cesium cerium cadmium sulfide Cs2Ce2CdS6 (space group C2/m) by r2SCAN+rVV10 => average Cs Bader charge 0.82 e, average Ce Bader charge 1.98 e, average Cd Bader charge 1.02 e, average S Bader charge -1.10 e
yttrium titanium gallium carbide Y2Ti4Ga3C3 (space group C2/c) by r²SCAN => average Y Bader charge 1.68 e, average Ti Bader charge 1.51 e, average Ga Bader charge -1.08 e, average C Bader charge -2.05 e
half-Heusler BiHoNi by r²SCAN => average Ho Bader charge 1.51 e, average Ni Bader charge -0.78 e, average Bi Bader charge -0.74 e
SbSc6Se5 (space group C2/m) by r²SCAN => average Sc Bader charge 1.58 e, average Sb Bader charge -1.68 e, average Se Bader charge -1.56 e
lithium actinium rhodium oxide LiAc2RhO6 (space group C2/m) by r²SCAN => average Li Bader charge 0.90 e, average Rh Bader charge 1.75 e, average Ac Bader charge 2.29 e, average O Bader charge -1.21 e
cesium vanadium fluoride CsVF6 (space group R-3m) by r²SCAN => average Cs Bader charge 0.97 e, average V Bader charge 2.63 e, average F Bader charge -0.60 e
thallium calcium manganese fluoride Tl4CaMn3F12 (space group Im-3m) by r2SCAN+U => average Tl Bader charge 0.88 e, average Ca Bader charge 1.66 e, average Mn Bader charge 1.65 e, average F Bader charge -0.84 e
calcium magnesium molybdenum oxide Ca2MgMoO6 (space group C2/m) by r²SCAN => average Ca Bader charge 1.62 e, average Mg Bader charge 1.76 e, average Mo Bader charge 2.88 e, average O Bader charge -1.31 e
Ce4Cl2OS4 (space group Cmc2_1) by r²SCAN => average Ce Bader charge 1.97 e, average O Bader charge -1.34 e, average S Bader charge -1.25 e, average Cl Bader charge -0.77 e
CrSnSbO6 (space group P42nm) by r2SCAN+U => average Cr Bader charge 1.94 e, average Sn Bader charge 2.63 e, average Sb Bader charge 3.10 e, average O Bader charge -1.28 e
Mn-Rh-Ir compound MnRh12Ir3 (space group P4/mmm) by r²SCAN => average Mn Bader charge 0.89 e, average Rh Bader charge -0.03 e, average Ir Bader charge -0.17 e
strontium gadolinium cobalt oxide SrGdCoO4 (space group I4mm) by r2SCAN+U => average Sr Bader charge 1.58 e, average Gd Bader charge 2.13 e, average Co Bader charge 1.52 e, average O Bader charge -1.31 e